First-principles data

r²SCAN+rVV10//rev-vdW-DF2 run on Rh(111) with adsorbed CH3CH2CH2CH3 (remark: the same calculation in rev-vdW-DF2 missed its lab check on binding energies; the slab's lower magnetic state isn't used) finished: harmonic-oscillator adsorption free energy at 10 Pa, 200 °C = 0.35 eV, harmonic-oscillator adsorption free energy at 10 Pa, 300 °C = 0.58 eV, harmonic-oscillator adsorption free energy at 10 Pa, 400 °C = 0.81 eV
transition-state theory on ωB97M(2)//PBE0-D3(BJ) run on gas-phase reaction BH2(OH) → BH + H2O (remark: not checked against measurements; the saddle lies below the separated products) finished: log10 of the high-pressure-limit rate constant in s⁻¹ at 200 °C = -39.2, log10 of the high-pressure-limit rate constant in s⁻¹ at 300 °C = -29.9, log10 of the high-pressure-limit rate constant in s⁻¹ at 400 °C = -23.3
HSE06 on r²SCAN+rVV10 geometries run on wurtzite AlN with 33.3% Zn and 16.7% V on the cation sublattice, zero stress, one Al24Zn16V8N48 SQS supercell, best unconstrained minimum-energy path found for switching 48 f.u. finished: theoretical band-gap energy (at the transition state) = 1.38 eV
B2GP-PLYP-D3(BJ)//ωB97X-D3(BJ) run on gaseous AlMe2(AsH3), name: (arsine)dimethylaluminium (remark: not checked against measurements) finished: ionisation energy (vertical) = 6.05 eV, adiabatic ionization energy (AIE) = 5.21 eV, vertical electron affinity = 0.29 eV, EA_ad = 0.67 eV, negative-ion vertical detachment energy = 0.95 eV
HSE06 on r²SCAN geometries run on amorphous indium gallium zinc oxide with an atomic ratio of In:Ga:Zn = 5:1:3, O atom (bonded to 2 In, 1 Ga and 1 Zn; 3.37 Å from the defect) at interstitial H (charge +1; as a hydroxyl; nearest metals In at 2.3 Å, In at 2.5 Å, In at 2.6 Å, Ga at 2.6 Å and In at 3.2 Å) (remark: such values missed their lab check; a learned potential made the glass) finished: ¹⁷O quadrupole coupling constant (C_Q) = 4.27 MHz
B2GP-PLYP-D3(BJ)//ωB97X-D3(BJ) run on gaseous MoF5(SMe), name: pentafluoro(methanethiolato)molybdenum (remark: not checked against measurements) finished: ionisation energy (vertical) = 10.60 eV, adiabatic ionization energy (AIE) = 9.68 eV, vertical electron affinity = 2.85 eV, EA_ad = 3.67 eV, negative-ion vertical detachment energy = 4.65 eV
ωB97X-D3(BJ) run on gaseous AlMe3(NHMe2)⁺, doublet, cation of: (dimethylamine)trimethylaluminium finished: net Hirshfeld charge on the Al atom = 0.53 e, lowest Hirshfeld charge on a single methyl ligand = -0.12 e, most positive Hirshfeld charge of an individual coordinated methyl group = 0.24 e, Hirshfeld charge on the dimethylamine ligand = 0.47 e, spin population (Hirshfeld) of the aluminum atom = 0.12, lowest Hirshfeld ligand spin population ρ_s(CH3) = 0.05
HSE06 (relaxed in HSE06) run on N_O defect in amorphous In2O3, site: O, original bonds: O–In 2.09 Å, O–In 2.10 Å, O–In 2.17 Å (remark: a learned potential made the glass; not checked against measurements, and a related check on crystals missed; the RPA puts such levels lower in energy; one site in one model) finished: trap depth E_c − E_t (+1/−1) = 0.40 eV
r²SCAN+rVV10//rev-vdW-DF2 run on CH3Cl* → CH3* + Cl* on the Si-terminated TaSi2(10-12) surface (remark: not checked against measurements) finished: reaction energy relative to isolated adsorbed species, without coadsorbate interactions = -2.08 eV
transition-state theory on HSE06-D3(BJ)//r²SCAN+rVV10 with a CCSD(T) cluster correction run on Si(110), with one H on each top Si atom, etch step H2O2(g) → H2O (near the surface, with no covalent bond to it) + O (on the site's own Si and its neighbour Si), with the surface's Si-Si parted (the first reaction of H2O2 near the Si-Si back bond of (*Si)(*SiH)2Si(OH)), 1.25 nm² cell (remark: r2SCAN+rVV10 missed its lab check on barriers; another bond may react more easily) finished: common logarithm of the rate in s⁻¹ per empty site for crossing the barrier from the gas at 1 Torr and 25 °C = -11.7, common logarithm of the rate in s⁻¹ per empty site for crossing the barrier from the gas at 1 Torr and 250 °C = -5.9, common logarithm of the rate in s⁻¹ per empty site for crossing the barrier from the gas at 1 Torr and 600 °C = -2.6, log10 of the forward rate constant (s⁻¹) at 25 °C, starting from the adsorbed reactant = -5.8, log10 of the forward rate constant (s⁻¹) at 250 °C, starting from the adsorbed reactant = 1.9, log10 of the forward rate constant (s⁻¹) at 600 °C, starting from the adsorbed reactant = 6.1
harmonic transition-state theory on RPBE//rev-vdW-DF2 run on the reaction Al(CH3CH(CH2)CH3)2Cl* → Al(CH3CH(CH2)CH3)Cl* + CH3CH(CH2)CH3* on Al/Sc-terminated Al3Sc(111) finished: log10 k_fwd (s⁻¹) at 200 °C = 5.5, log10 k_fwd (s⁻¹) at 300 °C = 6.8, log10 k_fwd (s⁻¹) at 400 °C = 7.7, log10 of the reverse rate coefficient in s⁻¹ per surface site at 300 °C, for unit coverages of the reacting species = 5.9, log10 of the reactive sticking coefficient at 300 °C = -9.9
PBEsol on HSE06 geometries run on wurtzite ZnO (P63mc), Cu on Zn's site, charge 0, spin 1/2, about Cs symmetry, nucleus: Zn with 4 O at 1.97 to 1.98 Å, 3.22 Å from the atom with the most spin, mean of 2 alike (remark: not a gapped ground state in this method; its structure isn't quite that of the measured centre) finished: ⁶⁷Zn electric quadrupole coupling e²qQ/h = 2.38 MHz, site spin magnetisation (Voronoi-cell integration) = 0.006 electrons
LAK on r²SCAN geometries run on amorphous In-Ga-Zn oxide (In:Ga:Zn = 1:3:2), O atom (bonded to 2 In, 1 Ga and 1 Zn; 3.69 Å from the defect) at interstitial H (charge -1; as a hydroxyl; nearest metals Zn at 2.6 Å, Ga at 2.6 Å, Ga at 2.7 Å, In at 3.3 Å and In at 3.3 Å) (remark: such values missed their lab check; a learned potential made the glass; metals trap two of the electrons, and in HSE06 such forms are almost never as stable as charge +1) finished: ¹⁷O quadrupole coupling constant (C_Q) = 3.17 MHz
r²SCAN-D4/SMD//B3LYP-D4 run on aqueous cleavage of the Si-O bond of Si(C2H5)(OH)2-OSiH3 (a cluster model of a low-k film or a silane's monolayer) by OH⁻, explicit solvation by 3 further H2O, 1 mol dm⁻³ etchant, by an associative mechanism (remark: this method missed its lab check; the change with temperature is unreliable) finished: log10 of the per-bond transition state theory rate in s⁻¹ at 80 °C in 1 M etchant = 2.6
r²SCAN+rVV10 run on adsorbate-free Ru(0001), band of the umbrella of CH3 bonded to N (mixed with the antisymmetric deformation of CH3 bonded to N; 7 modes per cell) at the reacting site after the step Hf(NMe2)4 → Hf(NMe2)3* + NMe2*, 1.0 nm² supercell (remark: the product may have lower forms) finished: contribution of the assigned motion to the band = 78 %
r²SCAN ΔSCF on r²SCAN+rVV10 geometries run on hydroxylated (-111) surface of monoclinic HfO2 with 2.3 terminal and 2.3 bridging OH groups per nm², C atom (bonded to 3 H and Al; C-Al 1.95 Å) of intact adsorbed AlMe2Cl, adsorption density 0.76 nm⁻² (remark: its lab check passed, but had no case like this) finished: C 1s BE (vs. E_vac of the adsorbate-free surface, one-point calibration to experiment) = 288.11 eV